First-principles data

At the r²SCAN level, O on As's site at the As core of the 30° Shockley partial in BAs in F-43m (Burgers vector 1/6⟨112⟩, line along ⟨110⟩, glide plane (111), core structure: glide set, with its core atoms paired along the line, one defect per 13.5 Å of line) shows a d<sub>min</sub>(O–X) in bulk, X = any neighboring atom, charge state 0 of 1.45 Å, a q_Löwdin(O), bulk, defect charge 0 of -0.42 e, a m<sub>Hirshfeld</sub>(O) in the bulk, q = 0 of 0.05 Bohr magnetons and a ΔV<sub>rel</sub> (bulk, q = 0) of -2.3 Å^3.

According to r²SCAN, interstitial O at the ⟨a+c⟩ mixed TD in gallium nitride (GaN) in P6<sub>3</sub>mc, #186 (b = (1/3)⟨11-23⟩, u = [0001], gliding on (1-100), lowest-energy core of those found, linear defect density 1/(10.4 Å)) has a d<sub>min</sub>(O–X) in bulk, X = any neighboring atom, charge state 0 of 1.46 Å, a q_Löwdin(O), bulk, defect charge 0 of -0.46 e and a ΔV<sub>rel</sub> (bulk, q = 0) of 10.5 Å^3.

According to r²SCAN, interstitial O at the Si core of the basal 30° Shockley partial in SiC in P63mc (4H polytype, Burgers vector 1/3⟨1-100⟩, line along ⟨11-20⟩, glide plane (0001), core structure: glide set, with its core atoms paired along the line, one defect per 12.3 Å of line) has a d<sub>min</sub>(O–X) in bulk, X = any neighboring atom, charge state 0 of 1.41 Å, a q_Löwdin(O), bulk, defect charge 0 of -0.57 e and a ΔV<sub>rel</sub> (bulk, q = 0) of 10.0 Å^3.

According to GGA-PBEsol, an interstitial oxygen atom at a ⟨100⟩-type edge dislocation in tantalum (Ta) in Im-3m, #229 (slip vector ⟨100⟩ on (011), line sense along ⟨011⟩, one defect per 9.3 Å of dislocation length) has a distance between O and its closest neighboring atom at the core of 2.03 Å, a q_Löwdin(O) at the dislocation core of -0.48 e, a lowest-energy site to core center distance of 2.3 Å and a ΔV/V (Voronoi) of its most favorable site in the clean core of 11.1 %.